formula  space group  system  theory  formation energy [eV per atom]  experimental value
Cs2TlInF6  Fm-3m  -  DFT-r2SCAN  -2.8  -
ordered Sr0.5Ca0.5S  P4/mmm, tetragonal  -  r2SCAN+rVV10  -2.5  -
Cs5H4  P-3m1, trigonal  -  r2SCAN+rVV10  -0.2  -
MoSb2S  P21/m, monoclinic  -  DFT-r2SCAN  -0.3  -
CaLaPd6  P4mm  no spin  DFT-r2SCAN  -0.7  -
Rb2HgSe  Fm-3m, cubic  -  r2SCAN+rVV10  -0.9  -
Ca2Hf2Al6C7  P-3m1, trigonal  -  DFT-r2SCAN  -0.4  -
Li2CdS2  Pna21, orthorhombic  -  r2SCAN+rVV10  -1.1  -
Ga4Cr5Se12  P2/m, monoclinic  -  r2SCAN+rVV10  -0.7  -
SmAl4C3N  P-3m1, trigonal  -  DFT-r2SCAN  -0.6  -
BiCdO2Cl  P4mm, tetragonal  -  r2SCAN+rVV10  -1.4  -
Ca3CuAu6Ge4  Imm2, orthorhombic  -  DFT-r2SCAN  -0.5  -
Tl2GeO3  P63/m  -  DFT-r2SCAN  -1.3  -
CuZn23Mo7TcN32  Cm  -  r2SCANh  -0.3  -
SnP2S6  R3, rhombohedral  -  HSE06+D3  -0.4  -
Ba5Hf12N18  P-31m, trigonal  -  DFT (LDA)  -1.8  -
Cs2MgBr2Cl2  I4/mmm  -  DFT-r2SCAN  -2.1  -
olivine MgMnGeO4  -  -  r2SCAN+U  -2.3  -
LaPd6ThS8  Pm-3  -  DFT-r2SCAN  -1.1  -
Hg2In30O46(O2)  P1  -  DFT-r2SCAN  -1.7  -
Lu2Zn6Th2O6S7  P3m1, trigonal  -  DFT-r2SCAN  -2.3  -
HfZrSe4  Pmc21  -  r2SCAN+rVV10  -1.6  -
Tl2ZrS3  P21/m, monoclinic  -  r2SCAN+rVV10  -1.2  -
La12Ir5OsO36  P-1, triclinic  -  DFT-r2SCAN  -2.5  -
Pt3Si  Cmcm, orthorhombic  -  DFT-r2SCAN  -0.6  Pt3Si (phase not stated): formation enthalpy = -211 kJ/mol (298 K)
RbNbO3  R3m  -  DFT-r2SCAN  -2.7  -
Ti14Nb5O4N17  P3m1, trigonal  -  DFT-r2SCAN  -2.0  -
L12 TaRh3  Pm-3m  -  DFT-r2SCAN  -0.6  -
TaMo3N6  P63/mcm  -  DFT-r2SCAN  -0.6  -
CuMg2O3  C2/m, monoclinic  -  DFT-HSE06  -2.1  -
Ti2CO  I41/amd, tetragonal  -  DFT-r2SCAN  -1.9  -
Os3Si4P3  Im-3m  -  DFT-r2SCAN  -0.3  -